At the r2SCAN level, Fe5V in P4/mmm shows an elastic constant C11 of 236 GPa, an elastic constant C12 of 113 GPa, an elastic constant C13 of 116 GPa, an elastic constant C33 of 244 GPa, an elastic constant C44 of 97.0 GPa and an elastic constant C66 of 104 GPa.